DFT results

Calculations on BrClIY (#5) with mBEEF yield an electron band mass of 1.86 m₀. With r2SCAN+D4, we obtain for B2CaS6Si (#1) an electron band mass of 0.49 m₀. Calculations on ordered CuAlSTe0.5Se0.5 (#1) with r²SCAN yield an electron band mass of 0.23 m₀. With PBEsol, we obtain for ordered Mg0.25Cd0.25Zn0.5O (#25) an electron band mass of 0.16 m₀. With r²SCAN, we obtain for I2Li4O (#139) an electron band mass of 0.63 m₀. Calculations on AlAs6Ga4Y (#156) with LDA yield an electron band mass of 0.08 m₀. With r²SCAN, we obtain for Ga3Al2As4Sb (Cm) an electron band mass of 0.08 m₀. With LDA, we obtain for Al2CdSeTe3 (#1) an electron band mass of 0.16 m₀.